Ta2GeSi3 in Amm2 by DFT-PBEsol -> density of states N(E) averaged over approximately EF ± 0.2 eV 0.279 states/eV per atom
Ru2ClBr5 in Amm2, -0.5% uniaxial strain along [100] by DFT-PBE -> density of states N(E) averaged over approximately EF ± 0.2 eV 0.718 states/eV per atom
Cr3MnSi4 in R3 by LAK -> density of states N(E) averaged over approximately EF ± 0.2 eV 0.514 states/eV per atom, spin polarization near the Fermi level 23.46 %
L12 scandium trialuminide in Pm-3m, at 12 GPa by DFT-PBE -> density of states N(E) averaged over approximately EF ± 0.2 eV 0.288 states/eV per atom, average band velocity magnitude at EF 7.902 10⁵ m/s, directionally averaged bare plasma frequency 5.993 eV, orientation-averaged ρλ product 12.47 10⁻¹⁶ Ω m²
CdSnO2 in P4/nmm, on the lattice of MgSnO2 by DFT (LDA) -> density of states N(E) averaged over approximately EF ± 0.2 eV 0.183 states/eV per atom
Ru3Pt in Pm-3m, on the lattice of Fe3Pt by LDA (VWN) -> density of states N(E) averaged over approximately EF ± 0.2 eV 0.840 states/eV per atom, average band velocity magnitude at EF 6.858 10⁵ m/s
Ti2SiGe in Pmma by DFT (LDA) -> density of states N(E) averaged over approximately EF ± 0.2 eV 0.469 states/eV per atom
ZrW3TiC5 in R3m, -1.2% biaxial strain in the (0001) plane by DFT-PBEsol -> density of states N(E) averaged over approximately EF ± 0.2 eV 0.444 states/eV per atom, average in-plane normal stress (+ tensile, − compressive) -5.720 GPa
Fe7W in Im-3m by DFT-PBEsol -> density of states N(E) averaged over approximately EF ± 0.2 eV 0.599 states/eV per atom, spin polarization near the Fermi level 6.64 %, maximum local spin moment 2.410 Bohr magnetons
Ru3Ni in Immm, at 4.5 GPa by DFT-PBE -> density of states N(E) averaged over approximately EF ± 0.2 eV 1.085 states/eV per atom, average band velocity magnitude at EF 3.530 10⁵ m/s
copper scandium oxide (CuScO2) in P4/mmm by DFT-PBE -> density of states N(E) averaged over approximately EF ± 0.2 eV 0.310 states/eV per atom, average band velocity magnitude at EF 5.069 10⁵ m/s
Ru2PtNi in P2/m by DFT-PBEsol -> density of states N(E) averaged over approximately EF ± 0.2 eV 1.527 states/eV per atom, average band velocity magnitude at EF 3.019 10⁵ m/s
TiTaMo2 in Pmmm by DFT (LDA) -> density of states N(E) averaged over approximately EF ± 0.2 eV 1.098 states/eV per atom, average band velocity magnitude at EF 4.887 10⁵ m/s
LaIrGe3 in I4mm, on the lattice of LaFeGe3 by DFT-PBEsol -> density of states N(E) averaged over approximately EF ± 0.2 eV 0.285 states/eV per atom, directionally averaged bare plasma frequency 4.011 eV, free-carrier plasma energy in the ab plane 3.872 eV, Drude plasma energy ħω_p along the c axis 4.275 eV, orientation-averaged ρλ product 19.49 10⁻¹⁶ Ω m², basal-plane resistivity scaling figure of merit (ρ0λ) 21.55 10⁻¹⁶ Ω m²
B2 AuMg in Pm-3m by DFT-PBEsol -> density of states N(E) averaged over approximately EF ± 0.2 eV 0.281 states/eV per atom, modulus of rigidity (Hill average) 32.50 GPa, Hill Young's modulus EH 87.38 GPa, stiffness matrix element C11 111.1 GPa, stiffness matrix element C12 84.79 GPa, stiffness matrix element C44 58.62 GPa
RuCoPtNi in Pmmm, on the lattice of FeCoPtNi by WC -> density of states N(E) averaged over approximately EF ± 0.2 eV 1.560 states/eV per atom, average band velocity magnitude at EF 2.833 10⁵ m/s, spin polarization near the Fermi level -12.75 %, maximum local spin moment 1.109 Bohr magnetons
CuAl in Pm-3m by DFT-PBE -> density of states N(E) averaged over approximately EF ± 0.2 eV 0.347 states/eV per atom, average band velocity magnitude at EF 9.033 10⁵ m/s
LaGaGe in I41md by DFT-PBEsol -> density of states N(E) averaged over approximately EF ± 0.2 eV 0.339 states/eV per atom
TaWS4 in P-6m2 by PBE+D3(BJ) -> density of states N(E) averaged over approximately EF ± 0.2 eV 0.386 states/eV per atom
TaWS2Se2, 2D form, +1% biaxial strain in its plane by DFT-PBE -> density of states N(E) averaged over approximately EF ± 0.2 eV 0.461 states/eV per atom
VSi3C4 in P3m1, on the lattice of ZrSi3C4 by DFT (LDA) (remark: doubtful) -> density of states N(E) averaged over approximately EF ± 0.2 eV 0.300 states/eV per atom, spin polarization near the Fermi level -8.73 %
FePtNi2 in R-3m by DFT-r2SCAN -> density of states N(E) averaged over approximately EF ± 0.2 eV 0.972 states/eV per atom, average band velocity magnitude at EF 3.524 10⁵ m/s, spin polarization near the Fermi level -69.18 %, maximum local spin moment 2.989 Bohr magnetons
niobium disulphide (NbS2) in R3m, at 8 GPa by GFN1-xTB (tight binding) -> density of states N(E) averaged over approximately EF ± 0.2 eV 1.208 states/eV per atom, average band velocity magnitude at EF 1.533 10⁵ m/s, H − H(2H, trigonal prismatic) -25.48 meV per atom
Ru2CrAg2 in I4/mmm, at 7.5 GPa by DFT-PBEsol -> density of states N(E) averaged over approximately EF ± 0.2 eV 0.980 states/eV per atom